Crystal & Symmetry & Theory & Volume [Å³/atom] \\
\hline
Ba2PTaO6 & P4/mmm & DFT (PBE) & 14.0 \\